BaNi2P2O8 (R-3) by PBE+U -> enthalpy of formation -2.56 eV atom⁻¹